We ran DFT-r2SCAN on Ba6Pt2N (barium platinum nitride) [P2_1/c, No. 14] and found that its cell volume per atom is 36.6 Å³/atom.
When intermetallic Zr2Pt2Ga [C2/c, No. 15] is calculated with DFT-r2SCAN, the cell volume per atom is 18.0 Å³/atom.
We ran DFT-r2SCAN on La5Rh2In [I4/mcm] and found that its cell volume per atom is 29.4 Å³/atom.
When intermetallic MgAg4Ga [P4/mmm, No. 123] is calculated with DFT-r2SCAN, the cell volume per atom is 17.4 Å³/atom.
When PtZnSn [F-43m] is calculated with DFT-r2SCAN, the cell volume per atom is 19.5 Å³/atom.
When intermetallic Ba3SrAu [Pm-3m, No. 221] is calculated with DFT-r2SCAN, the cell volume per atom is 55.5 Å³/atom.
When Ga2CrNpO8 (gallium chromium neptunium oxide) [Cmmm, No. 65] is calculated with DFT-r2SCAN, the cell volume per atom is 10.8 Å³/atom.
When Hf3Ni3Sb4 (hafnium nickel antimonide) [I-43d, No. 220] is calculated with DFT-r2SCAN, the cell volume per atom is 18.5 Å³/atom.